We ran PBEsol on BiCoO3 (bismuth cobaltate) [Pnma] and found that its lattice constant a is 5.436 Å, its lattice constant b is 7.507 Å and its lattice constant c is 5.288 Å.
When the (100) surface of Rb2AgBiCl6 (rubidium silver bismuth chloride) [I4/m] (11.0 Å film) is calculated with r²SCAN+D3(BJ)-ATM, the computed band gap is 2.16 eV.
We ran RS-DDH on a substitutional zinc impurity at the nickel site in O1-nickel(IV) oxide (5.56% Zn) and found that its computed gap between filled and empty levels is 0.981 eV, its net spin moment of the cell is 2 μB and its largest spin moment on one atom is 0.307 μB.
When Ni5Ga2Si [I4/mmm] is calculated with HSE06 (remark: doubtful: it includes the strain energy of another functional's geometry), the formation energy is -0.36 eV per atom.
We ran HSE06 on the HfTaSi (001) surface [I4/mmm] (21.7 Å film) and found that its density of states within about 0.2 eV of the Fermi level is 0.395 states/eV per atom.
We ran PBEsol on the NbMo3 (0001) surface [R-3m] (3.7 Å film) and found that its computed band gap is 0.00 eV.
When Cu4C4N4TeSeS2 [Cm] is calculated with MACE-MPA-0 (machine-learned potential), the transverse speed of sound in a polycrystal is 1.593 km/s and the elastic Debye temperature is 198.5 K.
We ran SevenNet-0 (machine-learned potential) on a substitutional oxygen impurity at the nitrogen site (site 1 of 2) in Y5ZrN6 [C2/m] (1 in 18) and found that its substitution energy is -2.54 eV.
When a substitutional calcium impurity at the lutetium site in LuF3 (lutetium(III) fluoride) [Pm-3m] (1 in 8) is calculated with r2SCAN, the net spin moment of the cell is 1 μB and the largest spin moment on one atom is 0.130 μB.
We ran N12 on a substitutional selenium impurity at the bromine site in Sr4BiTe2Br [I4/mmm] (1 in 4) (remark: doubtful) and found that its net spin moment of the cell is 0.163 μB and its largest spin moment on one atom is 0.034 μB.
When a (110) film of BeGeN2 (about 7 Å thick (on the ordered crystal's own axes)) is calculated with mTASK, the ionization potential is 5.94 eV.
When a neutral sulfur interstitial in Pb6S2Se3Te [P-3m1] (36-atom cell, from the pure elements) is calculated with PBEsol, the formation energy is 1.27 eV.
When a neutral titanium antisite on the indium site in MgTiPdIn [P4mm] (32-atom cell, from the pure elements) is calculated with r²SCAN+SOC (remark: doubtful: it includes the strain energy of another functional's geometry), the formation energy is 0.28 eV.
We ran LDA on the Zn6S5Se (10-10) surface [P31m] (17.2 Å film) and found that its ionization potential is 5.99 eV.
When Sr2Pd4As3 [C2] is calculated with SG4, the density of states within about 0.4 eV of the Fermi level is 0.435 states/eV per atom.
When the ZrTaC2 (100) surface [P4/nmm] (8.0 Å film) is calculated with vdW-DF-cx (remark: doubtful: it includes the strain energy of another functional's geometry), the surface energy is 3.65 J/m².
When the FeCo2Pt5Ni2 (110) surface [P4/mmm] (3.8 Å film) is calculated with PBEsol, the surface energy is 2.48 J/m².
When a substitutional gallium impurity at the bismuth site (site 1 of 2) in rhombohedral barium bismuth oxide [R-3] (1 in 6) is calculated with r2SCAN, the lattice constant a is 6.052 Å, the lattice constant c is 14.86 Å, the mean distance from the doped site to its 6 nearest neighbours is 2.046 Å and the change in volume per atom is -5.223 %.
When YRuRhSn [F-43m] is calculated with LDA, the density of states within about 0.2 eV of the Fermi level is 0.155 states/eV per atom and the mean Fermi velocity is 4.174 10⁵ m/s.
We ran HSE03 on the (110) surface of PdNi2Al3 [P4/mmm] (4.1 Å film) and found that its density of states within about 0.2 eV of the Fermi level is 0.450 states/eV per atom.
When a neutral missing iridium atom (site 3 of 3) in W2Mo2Ir3Pt [Pmm2] (32-atom cell) is calculated with PBEsol, the density of states within about 0.4 eV of the Fermi level is 0.602 states/eV per atom.
We ran r2SCAN on the Zr2TiNbN4 (11-20) surface [P-6m2] (6.1 Å film) and found that its mean distance to the nearest neighbour is 2.063 Å, its distance between the film's outermost nuclei is 4.609 Å and its shortest distance between two atoms is 1.951 Å.
We ran PBEsol on CuRhF6 [P-31c] and found that its largest spin moment on one atom is 0.775 μB.
When a neutral gold antisite on the magnesium site in Mg2Au2Ag [P4/mbm] (30-atom cell, from the pure elements) is calculated with r²SCAN+SOC (remark: doubtful: it includes the strain energy of another functional's geometry), the formation energy is 1.10 eV.
When the Ba3As (11-20) surface [R-3m] (4.6 Å film) is calculated with HSE06, the work function is 2.14 eV.
We ran r2SCAN on a substitutional lead impurity at the antimony site in LaNiSb [P6_3/mmc] (1 in 8) and found that its substitution energy is 1.53 eV.
We ran r2SCAN on a neutral missing titanium atom in NaAu3TiTe4 [P-43m] (36-atom cell) and found that its mean outward shift of the defect site's first shell of neighbours is -0.059 Å and its largest shift of a host atom is 0.081 Å.
We ran PBEsol on Gd3YSc4O12 [Pm] (remark: doubtful) and found that its mean electron effective mass is 4.37 electron masses.
We ran r2SCAN on a substitutional titanium impurity at the tungsten site in WPd3Cu2 [P4/mmm] (1 in 4) (remark: doubtful) and found that its substitution energy is -1.30 eV.
When FeCoNi6 [Cmcm] is calculated with SevenNet-0 (machine-learned potential), the bulk modulus is 204 GPa.
When a substitutional oxygen impurity at the carbon site in HfTaCN [P3m1] (1 in 9) is calculated with r2SCAN, the lattice constant a is 3.102 Å, the lattice constant c is 5.451 Å, the mean distance from the doped site to its 6 nearest neighbours is 2.297 Å and the change in volume per atom is -0.203 %.
We ran PBEsol on a substitutional silicon impurity at the phosphorus site (next to 2 Al and 2 B) in GaAl3B2P6 [C2] (1 in 18) (remark: doubtful: the moment doesn't fit the electron count, so bands are partly filled on this k-mesh) and found that its net spin moment of the cell is 0.852 μB and its largest spin moment on one atom is 0.114 μB.